Computed values

At the MACE-MPA-0 (machine-learned potential) level, ordered Zr0.5Ti0.5WSi2 in Pm ((001) biaxial strain, ε = -0.75%) (remark: doubtful: it relaxed to a cell whose proportions differ from the given one's by over 8%) shows an E_strain of 0.951 meV per atom and an avg. in-plane stress (+ = tension) of -1.332 GPa.
At the PBE+D3 level, soda niter (sodium nitrate) ((0001) biaxial strain, ε = -1%) shows an E_strain of 0.493 meV per atom and an avg. in-plane stress (+ = tension) of -0.635 GPa.
At the DFT-PBE level, BAl7N8 in Pm shows a volume of 10.0 Å^3/atom.
At the PBE+D3(BJ) level, ordered W0.5Mo0.5Se2 in P-6m2 ((0001) in-plane biaxial strain of +2.4%, no out-of-plane cell relaxation) (remark: without LO-TO splitting) shows a top zone-centre optical mode of 341 cm-1.
According to SevenNet-l3i5+D3(BJ) (machine-learned potential), MgTiSe3 in P4mm (remark: without LO-TO splitting) has a top zone-centre optical mode of 423 cm-1.
At the hybrid DFT (HSE06) level, rock-salt lithium iodide shows a computed energy gap of 5.18 eV. In experiments on it, the band gap is 6.1 eV (NaCl structure).
At the DFT (LDA) level, Sr2HfFeO6 in Fm-3m shows a formation energy of -3.07 eV per atom.
According to DFT-PBEsol, sulvanite Cu3NbS4 in P-43m has a formation energy of -0.63 eV per atom.
At the DFT (r2SCAN) level, AgCu2Ge in Pm (under uniaxial strain of -1.5% in the [010] direction) (remark: doubtful) shows an E_strain of 0.706 meV per atom.
According to hybrid DFT (HSE06), chalcopyrite LiInTe2 in I-42d (+1.5% biaxial strain in the (001) plane) has a computed minimum direct band gap of 2.100 eV. When unstrained LiInTe2 (chalcopyrite, I-42d) is measured, the band gap is 1.46 eV.
According to DFT-PBE, wurtzite ZnS in P63mc (+2% biaxial strain in the (0001) plane) has an E_strain of 6.485 meV per atom and an avg. in-plane stress (+ = tension) of 2.677 GPa.
At the HSE06@PBE level, WO3 (tungsten trioxide) in Cmcm shows a computed energy gap of 2.95 eV. Experiment gives WO3 (P21/c) a band gap of 2.8 eV (n-type).
At the DFT-PBE level, Hf3VCN3 in Amm2 (magnetic moments reversed on every other (001) plane) shows a theoretical density of 11.84 g cm⁻³ and a mean nearest-neighbour distance of 2.206 Å.
At the DFT (LDA) level, NbW2ReS8 in Pmm2 (under uniaxial strain of -0.8% in the [001] direction) shows a computed energy gap of 0.61 eV.
At the DFT-PBEsol level, MnCo7 in P4/mmm ((001) biaxial strain, ε = +2.4%) (remark: doubtful) shows an E_strain of 10.29 meV per atom.
At the PBE0@PBE level, LaYO3 in P-3m1 (-3% biaxial strain in the (0001) plane) shows a computed energy gap of 6.52 eV.
At the DFT (LDA) level, TaSiC2 in R3m (remark: without LO-TO splitting) shows a top zone-centre optical mode of 744 cm-1.
At the DFT-PBEsol level, ordered Cd0.5Hg0.5Te in P-4m2 (remark: without LO-TO splitting) shows a top zone-centre optical mode of 147 cm-1.
At the DFT (r2SCAN) level, Ru4Mn3 in R3 (under 10 GPa) (remark: doubtful) shows a DOS within ~0.2 eV of E_F of 0.961 states/eV per atom, a spin polarization near E_F of 17.82 % and a largest local spin magnetic moment μ_spin of 2.912 μ_B.
At the DFT-PBE level, MgSc2Si2O8 in P-3c1 (remark: doubtful) shows an electron effective mass of 0.60 mₑ.
At the DFT (r2SCAN) level, MoReS3Se in Pm (+3% biaxial strain in the (001) plane, other dimensions held) shows a DOS within ~0.4 eV of E_F of 0.426 states/eV per atom.
According to PET-OMat-S+D3(BJ) (machine-learned potential), Hf2ZrSSe5 in P3m1 has a K_0 of 41 GPa.
According to rVV10, LaVTe4 in P2/m (remark: doubtful: it includes the strain energy of another functional's geometry) has a formation energy of -0.56 eV per atom.
According to HSE06@PBE, Hf3Si3N8 in Imm2 has a computed energy gap of 2.67 eV.
At the HSE06@PBE level, Al2AsSb in R3m shows a computed energy gap of 1.08 eV.
According to SevenNet-l3i5 (machine-learned potential), B2AlN3 in Imm2 has a K_0 of 271 GPa.
At the DFT-PBEsol level, MoCo3Ge4 in R3 shows a theoretical density of 8.980 g cm⁻³, a mean nearest-neighbour distance of 2.379 Å, a lattice constant a of 6.636 Å, a length of lattice vector c of 8.194 Å and a mean distance d_avg of the 13 nearest atoms from the Co site of 2.686 Å.
At the HSE06@PBE level, a sheet of GeAsSe (+1% uniaxial strain in its plane, at right angles to a shortest lattice vector) shows a computed energy gap of 2.53 eV.
According to HSE06@PBE, Cd2ZnSeTe2 in Imm2 ((100) biaxial strain, ε = +1%) has a computed energy gap of 1.17 eV.
According to optB88-vdW, L10 TiGa in P4/mmm has a volume of 15.8 Å^3/atom.
At the DFT-PBEsol level, NbW2Mo2Si10 in Fmmm ((100) biaxial strain, ε = -0.8%) shows a DOS within ~0.4 eV of E_F of 0.208 states/eV per atom, an E_strain of 3.183 meV per atom and an avg. in-plane stress (+ = tension) of -4.691 GPa.
At the DFT-PBE level, PdAl2 in Fm-3m shows an elastic stiffness coefficient c44 of 38.01 GPa, a directionally averaged bare plasma frequency of 8.260 eV, a (ρλ)_avg over directions of 7.979 10⁻¹⁶ Ω m², a ν_VRH of 0.362, a longitudinal sound velocity v_l (polycrystalline) of 5.521 km/s and a polycrystalline shear wave velocity of 2.569 km/s.